DFT results

Hf2IrSi2, slab model of the (100) surface, about 8 Å thick, orientation given in the ordered crystal's axes, with cobalt in place of the outermost iridium by DFT-r2SCAN → net moment 0.1 μB per atom
CuTaVO6 (P1) by PBEsol+SOC (remark: not the ground state) → net moment 0.1 μB per atom
corundum-type vanadium sesquioxide(10-11), 7.9 Å thick layer by TM → net moment 0.6 μB per atom
BaIrRhCu (R3m), (11-20) surface, 8.7 Å film by DFT-r2SCAN → net moment 0.3 μB per atom
MnNb2S6 (C2/m) by DFT-HSE06 (remark: not the ground state) → net moment 0.3 μB per atom
YNpSb2(110) (P4/mmm), 6.1 Å thick layer by DFT-HSE06 → net moment 1.0 μB per atom
VCuAl, slab model of the (001) surface, around 8 angstroms thick, outermost copper swapped out for manganese by rev-vdW-DF2+SOC → net moment 1.3 μB per atom
Hf2Zr2VSe10 (C2/m), nanosheet, 1 monolayer by r2SCAN+D3(BJ) → net moment 0.1 μB per atom
Sr2CuF8 (C2/m) by DFT-HSE06 → net moment 0.1 μB per atom
Fe4RhPd4(110) (I4/mmm), 11.2 Å thick layer by DFT-r2SCAN → net moment 1.7 μB per atom
Fe2NiPt (P4/mmm) by DFT-r2SCAN → net moment 1.8 μB per atom
Ti6Bi2N, slab model of the (0001) surface, about 14 Å thick, orientation given in the ordered crystal's axes, with scandium in place of the outermost bismuth by BEEF-vdW → net moment 0.2 μB per atom
Pt3Ni5 (R3m) by DFT-r2SCAN → net moment 0.6 μB per atom
PtNi5(10-10) (P-3m1), 6.6 Å thick layer by DFT-PBEsol → net moment 0.6 μB per atom
NpO2F2 (R-3m), sheet, 2 layers by DFT-HSE06 → net moment 0.2 μB per atom
MnSeF (P3m1) by LDA+U → net moment 1.4 μB per atom
Rh3CoGa4(110) (P4/mmm), 4.2 Å thick layer by DFT-PBEsol → net moment 0.2 μB per atom
InMn2Rh3 (P4/mmm) by v2-sregTM → net moment 1.4 μB per atom
Sc3Mn2PdGe3(010) (Amm2), 16.9 Å thick layer by DFT-HSE06 (remark: not the ground state) → net moment 0.9 μB per atom
MoRu4Co (P-6m2) by DFT-r2SCAN → net moment 0.3 μB per atom
VCo5Cu2 (I4/mmm) by BEEF-vdW (remark: doubtful) → net moment 0.7 μB per atom
MgLa2MnO6(11-20) (R-3), 8.2 Å thick layer by DFT-PBEsol → net moment 0.3 μB per atom
CrMn3Te8 (R-3m), sheet, 2 layers by DFT (LDA) → net moment 0.9 μB per atom
Hf5MoFe4(110) (P4/mmm), 8.8 Å thick layer by DFT-HSE06 → net moment 0.7 μB per atom
IrNi3(110) (P4/mmm), 9.2 Å thick layer by r2SCAN+rVV10 → net moment 0.8 μB per atom
MnCo2Al(110) (Fm-3m), 6.0 Å thick layer by PBEsol+SOC → net moment 1.1 μB per atom
Nb3VO8 (C2/m) by DFT-PBEsol → net moment 0.2 μB per atom
ZnVO3(001) (P-1), 19.9 Å thick layer by DFT-HSE06 → net moment 0.2 μB per atom
Co3NiCu3 (I4mm) by DFT-PBEsol → net moment 0.7 μB per atom
WMnFeAl(110) (F-43m), 10.3 Å thick layer by SOGGA → net moment 0.3 μB per atom
ScInGaCrO6 (R3) by DFT-r2SCAN → net moment 0.3 μB per atom
Eu2PI (R-3m), (11-20) surface, 6.4 Å film by DFT-PBEsol → net moment 3.5 μB per atom